Computed values

1. bare (-111) surface of monoclinic HfO2, band of the antisymmetric C-H stretch of CH3 bonded to N (the lower in wavenumber of 2 such; one mode per cell) at the reacting site after the step SiMe3(NMe2) → SiMe3* + NMe2*, 1.3 nm² cell: rev-vdW-DF2 (remark: the product may have lower forms) mean length of the stretching bonds 1.108 Å
2. Be–Hf pair (neutral atoms, isolated), lowest electronic state found, head-on collision, by centre-of-mass energy: scalar-relativistic Hartree-Fock (remark: not checked against measurements; lacks spin-orbit coupling, which matters here) distance of closest approach (at 1 eV) 1.965 Å, distance of closest approach (at 3 eV) 1.741 Å, distance of closest approach (at 10 eV) 1.362 Å, distance of closest approach (at 30 eV) 1.063 Å, distance of closest approach (at 100 eV) 0.798 Å
3. amorphous InGaZnO4, O atom (bonded to 1 Ga and 2 Zn; 3.14 Å from the defect) at interstitial H (charge +1; as a hydroxyl; nearest metals Zn at 2.5 Å, Zn at 2.5 Å, In at 2.6 Å, Zn at 2.7 Å and Ga at 3.1 Å): r2SCAN meta-GGA (remark: not checked against measurements; a learned potential made the glass; includes a lasting rearrangement of the glass; without the cell's charged background, about 0.2 eV higher per unit of positive charge; with the core hole its sign may differ) initial-state O 1s binding-energy shift (relative to its element's mean in the defect-free film) -0.06 eV, initial-state O 1s binding-energy shift (relative to the same atom without the defect) -0.20 eV
4. hydrogenated amorphous silicon nitride (a-SiN:H, 20 at.% H, Si44N62H26 supercell), reaction Si-H + HF → Si-F + H2 of one molecule with one Si-H bond, at one 1.47 Å bond picked as typical, with the attacked Si bonded to H at 1.47, N at 1.74, N at 1.75 and N at 1.77 Å, and the leaving H to 1 Si: rev-vdW-DF2 on r2SCAN+rVV10 geometries (remark: barely checked against measurements; the glass is a bond-switching model; probably about 0.2 eV too low, to judge by coupled cluster on molecules) transition-state energy (relative to the free gas and the empty glass) 1.15 eV, activation barrier (from the molecule's lowest state beside the bond) 1.87 eV
5. LuPtAs (space group P63/mmc, no. 194), r2SCAN structure: r2SCAN + spin-orbit coupling + Boltzmann transport with a constant mean free path (remark: the same calculation in r2SCAN missed its lab check; so anisotropic that a polycrystal's value can lie far from the mean) apparent carrier density from the size of the mean Hall coefficient at 295 K 1.33 ×10²² cm⁻³, Hall mobility at 295 K per nm of mean free path 1.66 cm²/(V s)
6. wurtzite beryllium oxide (space group P63mc, no. 186), interstitial F atom (F_i), charge -1: HSE06 hybrid DFT distance from F to Be (the 3 nearest Be) 1.58 Å, stretching force constant between F and Be (the 3 nearest Be) 6.3 eV/Å², distance from F to O (the 3 nearest O) 2.08 Å, stretching force constant between F and O (the 3 nearest O) 13.4 eV/Å², distance from F to O (the 4th to 6th nearest O) 2.10 Å, stretching force constant between F and O (the 4th to 6th nearest O) 12.3 eV/Å²
7. otherwise clean Si(001)-2×1, reaction BH2* → BH* + H* (decomposition of an adsorbed fragment; the group's H moves to a surface Si atom that is three or more bonds from its site, and its B atom bonds to a surface Si atom that is two bonds from its site) at the two atoms of one dimer (Si-BH2 and Si-H), 2.36 nm² cell: r2SCAN+rVV10 (remark: a bare dimer is flat rather than buckled in some state; the surface rearranged as it relaxed) zero-point correction to the reaction energy 0.01 eV
8. a-In–Ga–Zn–O with cation ratio In:Ga:Zn = 3:1:2, In atom (bonded to 5 O at 2.10 to 2.20 Å), defect-free, quenched sample 4: LAK on r2SCAN geometries (remark: such values missed their lab check, which had only other elements; a learned potential made the glass; the sign means little, as η is near 1) quadrupole coupling C_Q of ¹¹⁵In -145 MHz
9. Hf(NMe2)4 adsorbed on Si0.5Ge0.5(100)-(2×1), with one H on each dimer atom, coverage 0.82 per nm², intact: ωB97M-V//r2SCAN+rVV10 (remark: not checked against measurements; one random arrangement of the alloy) adsorption energy (negative if bound) -0.81 eV
10. the gas-phase dissociative electron attachment e⁻ + WMe6 → WMe5⁻ + CH3: r2SCAN-D4//ωB97X-D3(BJ) (remark: not checked against measurements) thermochemical threshold energy at 0 K 0.66 eV
11. magnesium oxide (MgO), Re substituting for Mg (Re_Mg): HSE06 hybrid DFT (remark: spin-orbit coupling matters here, and is left out; less sure for a partly filled d or f shell; the host's gap may be too narrow) transition level above valence band (0/-1) 5.52 eV, transition level below conduction band (0/-1) 1.02 eV
12. clean GaAs(001)-c(4×4)β, strained by +3.0% in its plane, reaction 2 As (top layer) → As2(g) + a dimer vacancy (desorption of a group V dimer) at the two atoms of one dimer (bare As and bare As), the dimer is the middle one of its block, 1.35 nm² cell: rev-vdW-DF2//r2SCAN+rVV10 (remark: not checked against measurements; for the first to leave a perfect terrace) reaction energy (to the separated products) 4.07 eV
13. wurtzite-type AlN with zinc substituted on 16.7% and silicon on 16.7% of the cation sites, (0001) film at +3% biaxial strain, one quasi-random Al32Zn8Si8N48 cell: r2SCAN+rVV10 (remark: not checked against measurements) lattice constant a 3.191 Å, lattice constant c 4.911 Å
14. zinc oxide (ZnO), N substituting for O (N_O), charge +1, spin 1, about C1 symmetry, nucleus: O with 4 Zn at 1.95 to 1.99 Å, 3.17 Å from the atom with the most spin: HSE06 hybrid DFT (remark: this charge is never the stable one) net p spin on the atom (in its PAW sphere) 0.033 electrons
15. C2H4 adsorbate on Ru(0001): detailed balance with unit sticking on RPBE//rev-vdW-DF2 (remark: the same calculation in rev-vdW-DF2 missed its lab check on binding energies) log10 of the desorption rate constant in s⁻¹ (200 °C) 11.2, log10 of the desorption rate constant in s⁻¹ (300 °C) 12.2, log10 of the desorption rate constant in s⁻¹ (400 °C) 12.9
16. aqueous cleavage of the Si-Si bond of SiH2(OH)-SiH2CH3 (a cluster model of carbon-doped silicon) by HF2⁻, 3 further explicit waters, etchant at 1 mol/L, associative path: PBE0-D3(BJ)/SMD//B3LYP-D4 (remark: this method missed its lab check) Gibbs energy barrier at 25 °C (largest rise from the reactants or any minimum reached first) 92.5 kJ/mol, log10 of the Eyring rate per bond in s⁻¹ (25 °C, 1 mol/L of etchant) -3.4
17. fluorinated α-Al2O3(0001), θ(F) = 15.3 nm⁻², reaction Al* + 3 F* + 3 HCl(g) → Al vacancy + AlCl3(g) + 3 HF(g) at a top Al atom (originally bonded to 3 O and 3 F), 1.37 nm² cell: rev-vdW-DF2//r2SCAN+rVV10 (remark: r2SCAN+rVV10 missed its lab check on which materials etch) overall reaction energy per atom removed 4.73 eV
18. amorphous In-Ga-Zn oxide (In:Ga:Zn = 2:2:1), O atom (bonded to 3 In and 1 Zn; 3.22 Å from the defect) at interstitial H (charge +1; as a hydroxyl; nearest metals Zn at 2.5 Å, Zn at 2.6 Å, Ga at 2.7 Å, In at 2.7 Å and In at 2.9 Å): HSE06 on r2SCAN geometries (remark: such values missed their lab check; a learned potential made the glass) quadrupole coupling C_Q of ¹⁷O 2.84 MHz
19. zinc-blende ZnS(110), with one H2S for each top Zn, a third of them split into SH and H, Hf atom (in Cl3Hf; bonded to 3 Cl, and to 3 S of the surface) of the adsorbed product of the step S-H* + HfCl4 → S-HfCl3* + HCl, coverage 0.82 per nm²: r2SCAN+rVV10 (remark: the surface is metastable, as it has a lower form; the product may have lower forms) shortest bond length Hf-Cl 2.35 Å, longest bond length Hf-Cl 2.39 Å, shortest bond length Hf-S (to the surface) 2.65 Å, longest bond length Hf-S (to the surface) 2.77 Å, height above the adsorbate-free surface's top heavy atom 0.8 Å
20. gas-phase electron-impact dissociative ionization e + GaBr2I → GaBr2⁺ + I + 2e: PBE0-D3(BJ)//ωB97X-D3(BJ) (remark: not checked against measurements) thermochemical threshold energy at 0 K 10.69 eV
21. aluminum nitride (AlN) (space group P63mc, no. 186), substitutional Mn solute on the Al site at the (0001) growth fault (I1), charge -1: r2SCAN meta-GGA magnetic moment of Mn (on the site nearest the fault plane) 4.24 μB, magnetic moment of Mn (far from the fault) 4.26 μB
22. Si3N4(0001) (β phase, NH2: 6.0 nm⁻², NH: 6.0 nm⁻²), Cl atom (bonded to Si; Cl-Si 2.04 Å; one of 4 alike) of intact adsorbed Si2Cl6, coverage 0.67 per nm²: PBEsol ΔSCF on r2SCAN+rVV10 geometries (remark: its lab check passed, but had no case like this) core-level Cl 2p3/2 binding energy (from the vacuum level of the adsorbate-free surface, calibrated to one measured line) 203.90 eV
23. polar orthorhombic (Pca21) ZrO2 with uncompensated vacancies on 3.12% of the O sites, (001) film at +2% biaxial strain, Zr32O62 cell, single domain, axis 1 the long one and 3 along the polarization as counted from fluorite: r2SCAN meta-GGA (remark: not checked against measurements) piezoelectric constant d33,f of a clamped film (along its normal) -7.93 pm/V
24. one Nb atom on free-standing pristine monolayer 1H-WS2: rev-vdW-DF2 on r2SCAN+rVV10 geometries (remark: the same calculation in r2SCAN+rVV10 missed its lab check; a lower state that displaces an atom of the sheet isn't counted) binding energy (at its deepest site, against the free atom, positive if bound) 2.42 eV